Computed values

Calculations on BaSr₂SnN [P4/mmm, #123] with r2SCAN+rVV10 yield a bare plasma frequency ωpl of 2.96 eV, a √⟨v_F²⟩ of 3.75 ×10⁵ m/s, a ρλ of 24.2 ×10⁻¹⁶ Ω m², a minimum plasma frequency of 2.67 eV, a largest intraband plasma frequency of 3.48 eV and a product of resistivity and electron mean free path along the most favourable axis of 22.4 ×10⁻¹⁶ Ω m². Calculations on Ag3Zn4Al2 [C2/m] with r²SCAN yield a bare plasma frequency ωpl of 7.80 eV, a √⟨v_F²⟩ of 11.6 ×10⁵ m/s, a ρλ of 9.84 ×10⁻¹⁶ Ω m², a minimum plasma frequency of 6.38 eV, a largest intraband plasma frequency of 8.59 eV and a product of resistivity and electron mean free path along the most favourable axis of 7.97 ×10⁻¹⁶ Ω m². With r²SCAN, we obtain for NbRhZn [Imm2, #44] a bare plasma frequency ωpl of 5.07 eV, a √⟨v_F²⟩ of 5.37 ×10⁵ m/s, a ρλ of 10.7 ×10⁻¹⁶ Ω m², a minimum plasma frequency of 3.57 eV, a largest intraband plasma frequency of 5.93 eV and a product of resistivity and electron mean free path along the most favourable axis of 7.77 ×10⁻¹⁶ Ω m². Calculations on Ba₃Pd₂Au₂Ge₄ [Immm, #71] with r²SCAN yield a bare plasma frequency ωpl of 2.89 eV, a √⟨v_F²⟩ of 3.32 ×10⁵ m/s, a ρλ of 21.7 ×10⁻¹⁶ Ω m², a minimum plasma frequency of 2.14 eV, a largest intraband plasma frequency of 3.29 eV and a product of resistivity and electron mean free path along the most favourable axis of 16.3 ×10⁻¹⁶ Ω m². With r²SCAN, we obtain for Ca₂Ni₃AlGe₄ [P4̄m2, #115] a bare plasma frequency ωpl of 4.84 eV, a √⟨v_F²⟩ of 6.12 ×10⁵ m/s, a ρλ of 13.1 ×10⁻¹⁶ Ω m², a minimum plasma frequency of 3.80 eV, a largest intraband plasma frequency of 5.29 eV and a product of resistivity and electron mean free path along the most favourable axis of 11.2 ×10⁻¹⁶ Ω m². With r²SCAN, we obtain for Nb₃VS₆ [P6₃22, #182] a bare plasma frequency ωpl of 0.45 eV, a √⟨v_F²⟩ of 2.14 ×10⁵ m/s, a ρλ of 778 ×10⁻¹⁶ Ω m², a minimum plasma frequency of 0.42 eV, a largest intraband plasma frequency of 0.49 eV and a product of resistivity and electron mean free path along the most favourable axis of 642 ×10⁻¹⁶ Ω m². With r²SCAN, we obtain for RhPd₂Cu [P4/mmm, #123] a bare plasma frequency ωpl of 6.20 eV, a √⟨v_F²⟩ of 6.15 ×10⁵ m/s, a ρλ of 9.34 ×10⁻¹⁶ Ω m², a minimum plasma frequency of 5.64 eV, a largest intraband plasma frequency of 6.46 eV and a product of resistivity and electron mean free path along the most favourable axis of 8.20 ×10⁻¹⁶ Ω m². Calculations on Hf₄TiN₄ [I4/m, #87] with r²SCAN yield a bare plasma frequency ωpl of 3.62 eV, a √⟨v_F²⟩ of 3.93 ×10⁵ m/s, a ρλ of 16.6 ×10⁻¹⁶ Ω m², a minimum plasma frequency of 2.80 eV, a largest intraband plasma frequency of 3.97 eV and a product of resistivity and electron mean free path along the most favourable axis of 14.4 ×10⁻¹⁶ Ω m². Calculations on Ni₇Rh₂Cu₂ [P1̄, #2] with r²SCAN yield a bare plasma frequency ωpl of 4.27 eV, a √⟨v_F²⟩ of 2.88 ×10⁵ m/s, a ρλ of 11.1 ×10⁻¹⁶ Ω m², a minimum plasma frequency of 3.83 eV, a largest intraband plasma frequency of 4.62 eV and a product of resistivity and electron mean free path along the most favourable axis of 9.96 ×10⁻¹⁶ Ω m². With r²SCAN, we obtain for ScIr₄ZnGa₂ [P4/mmm, #123] a bare plasma frequency ωpl of 4.87 eV, a √⟨v_F²⟩ of 9.03 ×10⁵ m/s, a ρλ of 19.0 ×10⁻¹⁶ Ω m², a minimum plasma frequency of 4.81 eV, a largest intraband plasma frequency of 4.98 eV and a product of resistivity and electron mean free path along the most favourable axis of 18.0 ×10⁻¹⁶ Ω m². Calculations on NiIr₂Zn₅ [I4/mmm, #139] with r²SCAN yield a bare plasma frequency ωpl of 4.38 eV, a √⟨v_F²⟩ of 5.74 ×10⁵ m/s, a ρλ of 16.0 ×10⁻¹⁶ Ω m², a minimum plasma frequency of 3.72 eV, a largest intraband plasma frequency of 4.67 eV and a product of resistivity and electron mean free path along the most favourable axis of 14.0 ×10⁻¹⁶ Ω m². With r²SCAN, we obtain for ordered BaPd₃Ga₀.₅Al₀.₅ [R3̄m, #166] a bare plasma frequency ωpl of 0.50 eV, a √⟨v_F²⟩ of 1.95 ×10⁵ m/s, a ρλ of 432 ×10⁻¹⁶ Ω m², a minimum plasma frequency of 0.33 eV, a largest intraband plasma frequency of 0.57 eV and a product of resistivity and electron mean free path along the most favourable axis of 344 ×10⁻¹⁶ Ω m². With r²SCAN, we obtain for Mg₃CuGa₁₂ [P4/mmm, #123] a bare plasma frequency ωpl of 8.62 eV, a √⟨v_F²⟩ of 12.6 ×10⁵ m/s, a ρλ of 8.75 ×10⁻¹⁶ Ω m², a minimum plasma frequency of 7.76 eV, a largest intraband plasma frequency of 9.02 eV and a product of resistivity and electron mean free path along the most favourable axis of 8.10 ×10⁻¹⁶ Ω m². Calculations on Sr4Pt2Cu [R-3m] with r²SCAN yield a bare plasma frequency ωpl of 2.98 eV, a √⟨v_F²⟩ of 3.92 ×10⁵ m/s, a ρλ of 23.3 ×10⁻¹⁶ Ω m², a minimum plasma frequency of 2.98 eV, a largest intraband plasma frequency of 3.00 eV and a product of resistivity and electron mean free path along the most favourable axis of 22.0 ×10⁻¹⁶ Ω m². With r²SCAN, we obtain for Sc₂TiRu₃ [P4/mmm, #123] a bare plasma frequency ωpl of 6.12 eV, a √⟨v_F²⟩ of 6.19 ×10⁵ m/s, a ρλ of 8.88 ×10⁻¹⁶ Ω m², a minimum plasma frequency of 5.73 eV, a largest intraband plasma frequency of 6.31 eV and a product of resistivity and electron mean free path along the most favourable axis of 8.47 ×10⁻¹⁶ Ω m². With r²SCAN, we obtain for Pu₂Ir₅B₄ [Fmmm, #69] a bare plasma frequency ωpl of 2.14 eV, a √⟨v_F²⟩ of 2.53 ×10⁵ m/s, a ρλ of 37.6 ×10⁻¹⁶ Ω m², a minimum plasma frequency of 1.05 eV, a largest intraband plasma frequency of 2.81 eV and a product of resistivity and electron mean free path along the most favourable axis of 23.2 ×10⁻¹⁶ Ω m².